First-principles data

Formula & System & Method & Remark & Ga 2p3/2 binding energy shift relative to the substrate peak [eV] & Initial-state Ga 2p3/2 chemical shift referenced to the substrate signal [eV] & Final-state term of ΔEB(Ga 2p3/2) relative to the substrate peak [eV] \\
\hline
clean GaN(10-10) surface & surface Ga atom (bonded to 3 N, and to Cl of the adsorbate; level with the adsorbate-free surface's top heavy atom) beside reacted AlCl3 (split into AlCl2 (on Ga and N) and Cl (on Ga)), 1.01 nm⁻² coverage & r²SCAN ΔSCF on r²SCAN+rVV10 geometries & its lab check passed, but had no case like this; other products may be lower & 0.58 & 0.39 & 0.19 \\